Calculated properties

At the DD-r²SCAN level, vanadium (V, which isn't a vacancy) on Si's site in 4H-SiC in P63mc (in its lowest form at each charge) (remark: its two charges lie on unlike sites or axes; not checked against measurements) shows a transition level above valence band (+1/0) of 1.21 eV, a pressure coefficient of the transition level's height above the valence band (+1/0) of 11 meV/GPa and a pressure coefficient of the transition level's depth below the conduction band (+1/0) of -8 meV/GPa.

According to HISS, Ag on Ga's site in zinc-blende GaAs in F-43m (net spin 1 μB at charge -1 and 0 μB at charge -2) (remark: this method missed its lab check) has a transition level above valence band (-1/-2) of 0.67 eV and a transition level below conduction band (-1/-2) of 1.05 eV. As measured, GaAs (F-43m) has a defect level above the valence band of 0.238 eV (for Ag, acceptor, second of two levels).

At the dielectric-dependent range-separated hybrid r²SCAN level, Pd adatom on a freestanding 1T-phase ZrS2 monolayer (remark: such values missed their lab check) shows a transition level above valence band (+1/0) of 0.63 eV, a transition level below conduction band (+1/0) of 2.23 eV and a transition level relative to the vacuum level (+1/0) of -6.88 eV.

According to DD-RSH-CAM, interstitial Mo in monoclinic ZrO2 in P21/c (remark: a lower state may be missing; less sure for a partly filled d or f shell; a charge may not be stable; this method missed its lab check) has a transition level above valence band (0/-1) of 5.80 eV, a transition level below conduction band (0/-1) of 0.53 eV, a transition level above valence band (-1/-2) of 5.89 eV and a transition level below conduction band (-1/-2) of 0.44 eV.

According to HSE06 hybrid DFT, Al-site Os (Os_Al) in aluminium nitride (AlN) (total magnetization (μB): 3 for q = -2, 2 for q = -3) has a transition level above valence band (-2/-3) of 5.26 eV and a transition level below conduction band (-2/-3) of 0.34 eV.

At the r²SCAN+rVV10 with HSE06 band edges level, a Mn interstitial defect (Mn_i) in gallium(III) antimonide (GaSb) (remark: an unsure finite-size correction; a lower state may be missing; spin-orbit coupling matters here, and is left out; less sure for a partly filled d or f shell) shows a transition level above valence band (+2/+1) of 0.45 eV and a transition level below conduction band (+2/+1) of 0.43 eV.

At the r²SCAN with HSE06 band edges + a hydrogenic model with r²SCAN's band mass level, a Li interstitial defect (Li_i) in Ga7AlAs8 in F-43m (chemically ordered alloy) (remark: a lower state may be missing; spin-orbit coupling matters here, and is left out) shows a transition level above valence band (+1/0) of 1.48 eV and a transition level below conduction band (+1/0) of 0.01 eV.

According to r²SCAN with HSE06 band edges, B-site Sc (Sc_B) in cubic boron monophosphide (remark: less sure for a partly filled d or f shell) has a transition level above valence band (+1/0) of 0.60 eV and a transition level below conduction band (+1/0) of 1.36 eV.

At the HSE06 hybrid DFT level, Ba-site Au (Au_Ba) in tetragonal barium titanium oxide in P4mm (remark: the perfect host is probably unstable at 0 K; spin-orbit coupling matters here, and is left out; less sure for a partly filled d or f shell; the host's gap is unsure) shows a transition level above valence band (+1/-1) of 1.92 eV and a transition level below conduction band (+1/-1) of 1.43 eV.

At the HSE06 hybrid DFT level, a pair made of O-site F and O-site S (F_O–S_O) in quartz (silicon dioxide) in P3221 (spin-polarized, total moment 1 μB at charge state 0 and 0 μB at charge state -1, not the lowest-energy structure but a metastable one at charge state -1) (remark: one charge is never the lowest (negative U)) shows a transition level above valence band (0/-1) of 5.66 eV and a transition level below conduction band (0/-1) of 2.16 eV.

At the r2SCAN meta-GGA level, a pair made of O-site N and a Li interstitial defect (N_O–Li_i) in zinc(II) oxide (ZnO) (ground-state configuration in each charge state) (remark: not checked against measurements) shows a transition level above valence band (+1/0) of 0.12 eV, a pressure coefficient of the transition level's height above the valence band (+1/0) of -5 meV/GPa and a pressure coefficient of the transition level's depth below the conduction band (+1/0) of 15 meV/GPa.

At the DD-r²SCAN level, Si-site Sb (Sb_Si) in disilicon dinitride oxide (Si2N2O) in Cmc21 (total magnetization (μB): 1 for q = 0, 0 for q = -1) shows a transition level above valence band (0/-1) of 4.25 eV and a transition level below conduction band (0/-1) of 3.80 eV.

According to DD-r²SCAN, a pair made of Al-site Ge and an O monovacancy (Ge_Al–V_O) in sapphire (aluminium oxide) (total magnetization (μB): 0 for q = +1, 1 for q = 0) has a transition level above valence band (+1/0) of 6.86 eV and a transition level below conduction band (+1/0) of 3.29 eV.

According to r²SCAN with HSE06 band edges, Al-site Ti (Ti_Al) in magnesium aluminum oxide spinel in Fd-3m (remark: less sure for a partly filled d or f shell; the host's gap may be too narrow; this method missed its lab check) has a transition level above valence band (+1/0) of 4.34 eV, a transition level below conduction band (+1/0) of 2.85 eV, a transition level above valence band (0/-1) of 6.25 eV and a transition level below conduction band (0/-1) of 0.94 eV.

At the HSE06 hybrid DFT level, Sb_Bi defect in a free-standing BiOCl monolayer (remark: such values missed their lab check) shows a transition level above valence band (+2/0) of 1.12 eV, a transition level below conduction band (+2/0) of 2.65 eV and a transition level relative to the vacuum level (+2/0) of -7.06 eV.

At the G0W0@r²SCAN + r²SCAN relaxation energies level, Se-site B (B_Se) in Zn4SeS3 in P-43m (chemically ordered alloy) (remark: a charge may not be stable; an unsure finite-size correction; the host's gap may be too narrow; not converged with the cell's size; not checked against measurements) shows a transition level above valence band (+5/+3) of 0.07 eV.

According to DD-RSH-CAM, Al-site Ca (Ca_Al) in cubic aluminium phosphide (remark: this method missed its lab check) has a transition level above valence band (+1/0) of 0.34 eV, a transition level below conduction band (+1/0) of 2.15 eV, a transition level above valence band (0/-1) of 0.72 eV and a transition level below conduction band (0/-1) of 1.77 eV.

According to DD-r²SCAN, a N interstitial defect (N_i) in hafnium zirconate (HfZrO4) in Pc (total magnetization (μB): 1 for q = -2, 0 for q = -3) (remark: one charge is never the lowest (negative U); the same atoms are lower as another defect) has a transition level above valence band (-2/-3) of 3.18 eV and a transition level below conduction band (-2/-3) of 3.15 eV.

At the HSE06 hybrid DFT level, interstitial O in amorphous Ga-Zn oxide (Ga:Zn = 2:1) (at a site where it rests at charge 0 as a peroxide ion, with O bonded to Ga at 1.96 Å, Zn at 2.02 Å, and O bonded to Zn at 1.98 Å, Ga at 1.98 Å) (remark: a learned potential made the glass; not checked against measurements, and a related check on crystals missed; one site in one model; includes a lasting rearrangement of the glass) shows a transition level above valence band (0/-2) of 1.47 eV.

At the r²SCAN+rVV10 level, the Al adatom defect in free-standing monolayer GaTe (remark: depends on the cell's size; the same atoms are lower as another defect; such values missed their lab check) shows a transition level above valence band (0/-1) of 2.00 eV, a transition level below conduction band (0/-1) of -0.15 eV and a transition level relative to the vacuum level (0/-1) of -3.54 eV.

According to DD-RSH-CAM, Y-site Rh (Rh_Y) in YAl3N4 in Cm (chemically ordered alloy) (remark: less sure for a partly filled d or f shell; a charge may not be stable; the carriers may be the host's own) has a transition level above valence band (+4/+2) of 0.10 eV and a transition level below conduction band (+4/+2) of 4.15 eV.

According to DD-r²SCAN, a pair made of Hf-site Ti and a H interstitial defect (Ti_Hf–H_i) in baddeleyite-type hafnium dioxide (total magnetization (μB): 1 for q = -2, 2 for q = -3) (remark: the pair isn't bound at some charges) has a transition level above valence band (-2/-3) of 5.86 eV and a transition level below conduction band (-2/-3) of 0.72 eV.

According to DD-r²SCAN, Ti on La's site in hexagonal La2O3 in P-3m1 (net spin 1 μB at charge 0 and 0 μB at charge -1, in a metastable form at charge -1) (remark: a lower electronic state was found; the host itself traps this carrier about as well) has a transition level above valence band (0/-1) of 5.54 eV and a transition level below conduction band (0/-1) of 0.49 eV.

According to HSE06 hybrid DFT, an O interstitial defect (O_i) in BiSbTe3 in P2/m (chemically ordered alloy) (remark: an unsure finite-size correction; a lower state may be missing; spin-orbit coupling matters here, and is left out; a charge may not be stable; this method missed its lab check) has a transition level above valence band (0/-2) of 0.36 eV and a transition level below conduction band (0/-2) of 0.28 eV.